Task: estimate the LDA result for TiO2 (anatase, 12 f.u.) with 2 of the Ti sites occupied by Bi and 1 of the O sites vacant (lowest in energy of the arrangements tried, cell shape and volume relaxed, space group P1, parent anatase cell axes with a ≤ b) (remark: the same calculation in r2SCAN+rVV10 missed its lab check; the anatase cell is partly reconstructed).
Answer: b-axis soft-mode contribution normalized to the b-axis ionic dielectric constant 0.16 and relative contribution of the soft mode to the lattice dielectric constant along c 0.10

Task: estimate the GGA-PBEsol result for NaNbO3 perovskite (R3c, cell relaxed at zero pressure, pseudocubic frame with a ≤ b ≤ c) (remark: the same calculation in r2SCAN+rVV10 missed its lab check; functionals give different space groups; the cell is polar, so this may be a frozen ferroelectric's response).
Answer: b-axis soft-mode contribution normalized to the b-axis ionic dielectric constant 0.32 and relative contribution of the soft mode to the lattice dielectric constant along c 0.32

Q: What does GGA-PBEsol give for SrSnO3 perovskite ((110) layer biaxially strained by 0%, P-1 space group, pseudocubic a axis no longer than b) (remark: the same calculation in r2SCAN+rVV10 missed its lab check; functionals give different space groups; r2SCAN+rVV10 missed a lab check of how strain shifts anatase's soft mode)?
A: The b-axis soft-mode contribution normalized to the b-axis ionic dielectric constant is 0.22 and the relative contribution of the soft mode to the lattice dielectric constant along c is 0.22.